Simulation summary

trigonal PtScMg in P31m by r2SCAN+SOC => electronic density of states near the Fermi level (within about 0.4 eV) 0.683 states/eV per atom
hexagonal GaInNb4B2 in P-6m2, Hg_Ga, 1 of 4 replaced by r2SCAN+SOC => electronic density of states near the Fermi level (within about 0.4 eV) 0.331 states/eV per atom
monoclinic SnInAu in Cm, Pb_In (site 2 of 4), 1 of 12 replaced by HISS => electronic density of states near the Fermi level (within about 0.4 eV) 0.303 states/eV per atom
L12 Ni3Fe in Pm-3m, In substituting for Ni, 1 in 24 by r2SCAN => electronic density of states near the Fermi level (within about 0.4 eV) 0.662 states/eV per atom, spin polarization near the Fermi level -57.29 %, largest single-site spin moment (m_max) 3.214 μB
Zr3TiTe8 in C2/m, neutral Te vacancy (site 3 of 4), 24-atom cell by r2SCAN+SOC => electronic density of states near the Fermi level (within about 0.4 eV) 0.481 states/eV per atom
Hf5ZrC3N3 in P3m1, neutral C-on-N antisite (site 2 of 3), 36-atom cell by PBEsol => electronic density of states near the Fermi level (within about 0.4 eV) 0.212 states/eV per atom
tetragonal VTi2CN2 in I4mm, B_C, 1 of 5 replaced by r2SCAN => electronic density of states near the Fermi level (within about 0.4 eV) 0.462 states/eV per atom
monoclinic Ni7IrGeSi7 in Pm by HSE06 => electronic density of states near the Fermi level (within about 0.4 eV) 0.194 states/eV per atom
monoclinic Au4Ta in C2/m, Ag_Au (site 2 of 2), 1 of 24 replaced by r2SCAN => electronic density of states near the Fermi level (within about 0.4 eV) 0.608 states/eV per atom
CoNiZnGe in F-43m, neutral Ge-on-Co antisite, 32-atom cell by PBEsol => electronic density of states near the Fermi level (within about 0.4 eV) 0.647 states/eV per atom, largest single-site spin moment (m_max) 0.000 μB
tetragonal Y8Ge5Sn in I-4 by r2SCAN => electronic density of states near the Fermi level (within about 0.4 eV) 0.391 states/eV per atom
tetragonal Al4NiIrRu4 in P4mm, Va_Ir×, periodic cell with 40 atoms by r2SCAN => electronic density of states near the Fermi level (within about 0.4 eV) 0.756 states/eV per atom
Sc5SbTe4 in I4/m, Br substituting for Te, 1 in 12 by PBEsol => electronic density of states near the Fermi level (within about 0.4 eV) 0.713 states/eV per atom
trigonal RhBa6Sb2 in P31m, C_i×, periodic cell with 27 atoms by r2SCAN => electronic density of states near the Fermi level (within about 0.4 eV) 0.662 states/eV per atom
Ni2In2Bi in P3m1, Pb substituting for Bi, 1 in 6 by r2SCAN+SOC => electronic density of states near the Fermi level (within about 0.4 eV) 0.476 states/eV per atom
tetragonal spinel V2ZnO4, Mn_V, 1 of 8 replaced by vdW-DF2 => electronic density of states near the Fermi level (within about 0.4 eV) 0.593 states/eV per atom, spin polarization near the Fermi level -3.78 %, total magnetic moment per cell 2.287 μB, largest single-site spin moment (m_max) 3.649 μB
rhombohedral Al3RhHf2 in R-3m, Fe_Rh, 1 of 4 replaced by WC => electronic density of states near the Fermi level (within about 0.4 eV) 0.801 states/eV per atom, spin polarization near the Fermi level -3.07 %, total magnetic moment per cell 1.177 μB, largest single-site spin moment (m_max) 1.638 μB
tetragonal Ga2Cu5Au in I4/mmm, Au_Ga×, periodic cell with 32 atoms by r2SCAN => electronic density of states near the Fermi level (within about 0.4 eV) 0.290 states/eV per atom
tetragonal Cu5AgCo in I4mm, Va_Cu× (site 1 of 5), periodic cell with 35 atoms by PBEsol => electronic density of states near the Fermi level (within about 0.4 eV) 0.568 states/eV per atom, spin polarization near the Fermi level -49.10 %, total magnetic moment per cell 8.449 μB, largest single-site spin moment (m_max) 1.688 μB
SrRhGe3 in I4mm, neutral Sr vacancy, 25-atom cell by r2SCAN => electronic density of states near the Fermi level (within about 0.4 eV) 0.450 states/eV per atom
triclinic Al3Cu4Ir3 in P-1 by MS0 => electronic density of states near the Fermi level (within about 0.4 eV) 0.457 states/eV per atom
tetragonal Al3Ni12Hf in P4/mmm, Ag_Ni (site 3 of 5), doped with 8.33% silver by AM05 => electronic density of states near the Fermi level (within about 0.4 eV) 0.836 states/eV per atom, spin polarization near the Fermi level -6.95 %, total magnetic moment per cell 0.537 μB, largest single-site spin moment (m_max) 0.106 μB
cubic Co4VZr in F-43m by HSE06 (remark: doubtful: the cells may be in different spin or electronic states, so their differences needn't come from the stated change) => electronic density of states near the Fermi level (within about 0.4 eV) 0.495 states/eV per atom, spin polarization near the Fermi level -22.03 %, largest single-site spin moment (m_max) 1.792 μB
ZrCo4Cu in F-43m, Pd substituting for Cu, 1 in 4 by BEEF-vdW => electronic density of states near the Fermi level (within about 0.4 eV) 1.197 states/eV per atom, spin polarization near the Fermi level -67.11 %, total magnetic moment per cell 19.61 μB, largest single-site spin moment (m_max) 1.387 μB